DFT results

Crystal, Symmetry, Case, measured, Theory, Remark, Result
alpha-quartz silica, P3_221, aluminum–carbon complex (AlSi–CO), -, HSE06, Al_Si–C_O(+3) may not be converged, binding energy Eb for Fermi energy at the valence band edge (positive = bound) 5.57 eV
6H-silicon carbide, -, -, "refractive index = 2.647 (6H, at 589 nm, in the basal plane), refractive index = 2.68 (6H, at 620 nm, along c, 293 K)", r2SCAN, -, ordinary refractive index 2.562; refractive index for polarisation parallel to the c-axis 2.601
Ag2 Cd1 S3 Si1 Te1, Cm, -, -, r2SCAN, -, "single-axis rms displacement u_rms (Ag, 0 K) 0.056 Å; single-axis rms displacement u_rms (Cd, 0 K) 0.049 Å; single-axis rms displacement u_rms (Si, 0 K) 0.050 Å; single-axis rms displacement u_rms (Te, 0 K) 0.042 Å; single-axis rms displacement u_rms (S, 0 K) 0.055 Å"
β-mercuric iodate, -, -, -, r²SCAN+rVV10, -, principal EFG component Vzz at the Hg site -20.4 ×10²¹ V/m²; asymmetry parameter of the electric field gradient at Hg 0.52; Hg quadrupolar coupling magnitude 191 MHz; highest-frequency Hg NQR line 99.4 MHz